Simulation summary

| Formula | Space group | System | Functional | Remark | Result |
|---|---|---|---|---|---|
| cubic Y2O3 | Ia-3 | O_i defect, charge -1, spin 1/2, about C1 symmetry, nucleus: Y with 6 O at 2.24 to 2.32 Å, 3.96 Å from the atom with the most spin | PBEsol on HSE06 geometries | this charge is never the stable one | net spin on the atom (in its Voronoi cell) 0.002 electrons |
| t-phase Hf0.5Zr0.5O2 (space group P42/nmc) with 6.25 cation% Ge | - | polar-phase (111) in-plane lattice, ε∥ = -2%, this phase in its lowest-energy epitaxial orientation, single quasirandom Hf15Zr15Ge2O64 supercell | r²SCAN+rVV10 | not checked against measurements; the tetragonal cell is distorted, and is tetragonal only on average | shortest edge of the pseudocubic cell 5.050 Å; middle edge of the pseudocubic cell 5.058 Å; longest edge of the pseudocubic cell 5.211 Å |
| rutile SnO2 | P42/mnm | Ca on Sn's site, charge -2, no free-carrier scattering, 1e20 defects/cm³, averaged over directions | r²SCAN + T-matrix and Boltzmann transport | this method missed its lab check on dopants that give free carriers; the defect's scattering is probably a little low | lattice thermal conductivity at 300 K (with only the defect's force-constant change) 36.1 W/(m K) |
| an O vacancy with added H near the interface of amorphous SiO2 on amorphous InGaZnO4 (model 2) | - | 3.4 Å into the amorphous InGaZnO4 from interface 2 | HSE06 | one site in one model; includes a wider rearrangement of the stack; a lower structure may be missing; the passivant doesn't stay bonded at the defect; binding against interstitial H probably comes from the glass's unlike sites, not an attraction; its depth differs with its charge; not checked against measurements | binding energy (positive if bound) relative to interstitial H 5.0 Å into the amorphous InGaZnO4 (Fermi level at mid-gap of amorphous InGaZnO4) 0.36 eV |
| Nb2N | P-31m | vacancy-mediated Ag diffusion, substitutional on the Nb site, paired with a Nb vacancy, chemical potentials limited by the elemental phases or spontaneous vacancy formation, competing compounds neglected | r²SCAN | this method missed its lab check; diffusion in real samples may be far faster | activation energy of diffusion with equilibrium vacancies (Nb-rich) 5.97 eV; activation energy of diffusion with equilibrium vacancies (N-rich) 4.39 eV |
| wurtzite CoO(0001) with 5.7 bridging OH per nm² (a model of cobalt's native oxide) versus methylated amorphous SiO2 (a model of SiOCH), with 2.8 Si-CH3 and 1.4 OH per nm² | - | initial uptake of bis(ethylcyclopentadienyl)ruthenium after the inhibitor butanethiol (100 Pa; a layer with a one-molecule gap in each cell wherever it stays), at 10 Pa precursor | transition-state theory on rev-vdW-DF2//r²SCAN+rVV10 (no better than guessing on published processes) | this method missed its lab check on sticking probabilities; first steps on ideal surfaces, not a film's selectivity; one patch of a glass that a learned potential made; the slab may have a lower form; this approach missed its lab check on selectivity; this method nearly closes the oxide's gap; uptake on SiOCH may be too high; uptake on oxidised Co may be too low | log10 of the uptake rate on oxidised Co over that on SiOCH (250 °C) -14.1; log10 of the uptake rate on oxidised Co over that on SiOCH (350 °C) -12.6 |
| gas-phase ligand exchange between Ta(CH3)3Cl2 and AlH3 to form TaH(CH3)2Cl2 and AlH2(CH3) | - | - | CCSD(T)//ωB97X-D3(BJ) | not checked against measurements; one step's saddle wasn't found in DFT; its basis overbinds saddles with such heavy atoms, so the barrier is probably too low | transition-state enthalpy at 298 K (relative to the separated reactants, singlet path, step 2 of 2) -48.4 kJ/mol |
| surface reaction RhCl(PF3)2(ads) + AlH3(ads) → Rh(PF3)2(ads) + AlH3Cl(ads) on Rh(111) | - | - | rev-vdW-DF2 | this method missed its lab check | activation barrier from the separately adsorbed reactants 0.34 eV |
| V_O in amorphous Ga-Zn-O (Ga:Zn = 1:5 at. ratio) | - | - | r²SCAN | a learned potential made the glass; not checked against measurements | standard deviation over sites of the lowest single-hop barrier (charge +2, the vacancy moves) 0.37 eV |
| SiCl3F(ads) → SiCl3(ads) + F(ads) on CoSi(100) with mixed Co/Si termination | - | - | harmonic transition-state theory on r²SCAN+rVV10//rev-vdW-DF2 | the same calculation in rev-vdW-DF2 missed its lab check on barriers; DFT didn't follow the whole path; the slab's lower magnetic state isn't used | log10 of the forward rate constant in s⁻¹ (200 °C) 8.5; log10 of the forward rate constant in s⁻¹ (300 °C) 9.2; log10 of the forward rate constant in s⁻¹ (400 °C) 9.7; log10 of the backward rate constant in s⁻¹ (300 °C, per site at unit coverages) 2.8; log10 of the reaction probability per collision from the gas (300 °C) -1.5 |
| N loss from adsorbed MoNI to give MoI* and N* on β-Mo2N(001) with Mo/N termination | - | - | RPBE//rev-vdW-DF2 | this method puts whole depositions too far uphill | reaction energy (each species adsorbed separately) 0.82 eV |
| gaseous HfF4(NHMe2)⁻ | - | doublet, anion of: (dimethylamine)tetrafluorohafnium | ωB97X-D3(BJ) | the ion is at best metastable | highest Hirshfeld spin population on one F atom 0.03; Hirshfeld spin population on the dimethylamine ligand 0.14 |